* SnAuBa (No. 194), substitutional Pb impurity at the Sn site, site fraction 1/8: r²SCAN+SOC density of states within about 0.4 eV of the Fermi energy 0.773 states/eV per atom